First-principles data

| compound | case | functional | remark | result |
|---|---|---|---|---|
| bond scission in SiH2I2* yielding SiH2I* + I* on Si-terminated TiSi(210) (axes chosen so that b < c < a) | - | harmonic transition-state theory on rev-vdW-DF2 | this method missed its lab check on barriers; it probably has a faster way to split; no saddle, as the path falls straight to the products | log10 of the rate constant of the forward reaction in s⁻¹ at 200 °C 11.9; log10 of the rate constant of the forward reaction in s⁻¹ at 300 °C 12.1; log10 of the rate constant of the forward reaction in s⁻¹ at 400 °C 12.2; base-10 logarithm of the per-site reverse rate constant in s⁻¹ at 300 °C and unit coverages 8.9; log10 of the reactive sticking probability at 300 °C 0.0 |
| the reaction Zn(C2H5)(acac)* → Zn(C2H5)* + acac* on Ru(0001) | acac: acetylacetonate | harmonic transition-state theory on optB88-vdW//rev-vdW-DF2 | the same calculation in rev-vdW-DF2 missed its lab check on barriers | log10 of the rate constant of the forward reaction in s⁻¹ at 200 °C 11.8; log10 of the rate constant of the forward reaction in s⁻¹ at 300 °C 12.0; log10 of the rate constant of the forward reaction in s⁻¹ at 400 °C 12.1; base-10 logarithm of the per-site reverse rate constant in s⁻¹ at 300 °C and unit coverages 9.9; log10 of the reactive sticking probability at 300 °C 0.0 |
| conversion of OH* to H* + O* on a δ-Ni2Si(100) slab terminated by its Ni layer (bulk axes b < a < c) | - | harmonic transition-state theory on optB88-vdW//rev-vdW-DF2 | the same calculation in rev-vdW-DF2 missed its lab check on barriers | log10 of the rate constant of the forward reaction in s⁻¹ at 200 °C 1.7; log10 of the rate constant of the forward reaction in s⁻¹ at 300 °C 3.7; log10 of the rate constant of the forward reaction in s⁻¹ at 400 °C 5.1; base-10 logarithm of the per-site reverse rate constant in s⁻¹ at 300 °C and unit coverages 3.8 |
| dissociation of adsorbed CHNH2 into CHNH* and H* on Si-terminated TaSi2(10-12) | - | harmonic transition-state theory on r²SCAN+rVV10//rev-vdW-DF2 | the same calculation in rev-vdW-DF2 missed its lab check on barriers; the surface itself rearranges | log10 of the rate constant of the forward reaction in s⁻¹ at 200 °C 3.8; log10 of the rate constant of the forward reaction in s⁻¹ at 300 °C 5.5; log10 of the rate constant of the forward reaction in s⁻¹ at 400 °C 6.7; base-10 logarithm of the per-site reverse rate constant in s⁻¹ at 300 °C and unit coverages 1.4 |
| dissociation of adsorbed SiBr2Cl into SiBrCl* and Br* on Si-terminated Mo3Si(110) | - | harmonic transition-state theory on r²SCAN+rVV10//rev-vdW-DF2 | the same calculation in rev-vdW-DF2 missed its lab check on barriers | log10 of the rate constant of the forward reaction in s⁻¹ at 200 °C 10.3; log10 of the rate constant of the forward reaction in s⁻¹ at 300 °C 10.7; log10 of the rate constant of the forward reaction in s⁻¹ at 400 °C 11.0; base-10 logarithm of the per-site reverse rate constant in s⁻¹ at 300 °C and unit coverages 10.6 |
| hydrogen loss from adsorbed Si2H6 (Si2H6* → SiH3SiH2* + H*) on the Si/Ti-terminated C54-TiSi2(131) slab with bulk axes a < b < c | - | harmonic transition-state theory on r²SCAN+rVV10//rev-vdW-DF2 | the same calculation in rev-vdW-DF2 missed its lab check on barriers | log10 of the rate constant of the forward reaction in s⁻¹ at 200 °C 12.8; log10 of the rate constant of the forward reaction in s⁻¹ at 300 °C 12.8; log10 of the rate constant of the forward reaction in s⁻¹ at 400 °C 12.9; log10 of the reactive sticking probability at 300 °C 0.0 |
| the reaction CH3C(O)O* → CH2C(O)O* + H* on Mo(111) | - | harmonic transition-state theory on RPBE//rev-vdW-DF2 | - | log10 of the rate constant of the forward reaction in s⁻¹ at 200 °C 2.4; log10 of the rate constant of the forward reaction in s⁻¹ at 300 °C 4.0; log10 of the rate constant of the forward reaction in s⁻¹ at 400 °C 5.2; base-10 logarithm of the per-site reverse rate constant in s⁻¹ at 300 °C and unit coverages 2.6 |
| surface reaction Al(N(CH3)2)I(ads) → AlI(ads) + N(CH3)2(ads) on aluminum-terminated Al3Ta(110) | - | harmonic transition-state theory on r²SCAN+rVV10//rev-vdW-DF2 | the same calculation in rev-vdW-DF2 missed its lab check on barriers | log10 of the rate constant of the forward reaction in s⁻¹ at 200 °C -0.1; log10 of the rate constant of the forward reaction in s⁻¹ at 300 °C 2.2; log10 of the rate constant of the forward reaction in s⁻¹ at 400 °C 3.8 |
| PF2O* → PF2* + O* on Pt(111) | - | harmonic transition-state theory on rev-vdW-DF2 | this method missed its lab check on barriers | log10 of the rate constant of the forward reaction in s⁻¹ at 200 °C -8.8; log10 of the rate constant of the forward reaction in s⁻¹ at 300 °C -5.0; log10 of the rate constant of the forward reaction in s⁻¹ at 400 °C -2.4; base-10 logarithm of the per-site reverse rate constant in s⁻¹ at 300 °C and unit coverages 1.9 |
| the reaction SiCl2I* → SiCl2* + I* on Si-terminated NbSi2(10-12) | - | harmonic transition-state theory on rev-vdW-DF2 | this method missed its lab check on barriers | log10 of the rate constant of the forward reaction in s⁻¹ at 200 °C 11.8; log10 of the rate constant of the forward reaction in s⁻¹ at 300 °C 11.9; log10 of the rate constant of the forward reaction in s⁻¹ at 400 °C 12.0; base-10 logarithm of the per-site reverse rate constant in s⁻¹ at 300 °C and unit coverages 8.1 |
| reaction Ir(EtCp)(CO)* → Ir(EtCp)* + CO* on Ir(111) | - | harmonic transition-state theory on optB88-vdW//rev-vdW-DF2 | the same calculation in rev-vdW-DF2 missed its lab check on barriers | log10 of the rate constant of the forward reaction in s⁻¹ at 200 °C 12.1; log10 of the rate constant of the forward reaction in s⁻¹ at 300 °C 12.2; log10 of the rate constant of the forward reaction in s⁻¹ at 400 °C 12.3; base-10 logarithm of the per-site reverse rate constant in s⁻¹ at 300 °C and unit coverages 8.9 |
| reaction Ir(acac)3* + H* → Ir(acac)2* + Hacac* on Si-terminated IrSi(011) (axes b < a < c) | Hacac: acetylacetone (enol), acac: acetylacetonate | harmonic transition-state theory on optB88-vdW//rev-vdW-DF2 | the same calculation in rev-vdW-DF2 missed its lab check on barriers; only an estimate, as no saddle converged | log10 k_fwd (s⁻¹ per site, unit coverages) at 200 °C -5.0; log10 k_fwd (s⁻¹ per site, unit coverages) at 300 °C -1.7; log10 k_fwd (s⁻¹ per site, unit coverages) at 400 °C 0.6; base-10 logarithm of the per-site reverse rate constant in s⁻¹ at 300 °C and unit coverages -26.7 |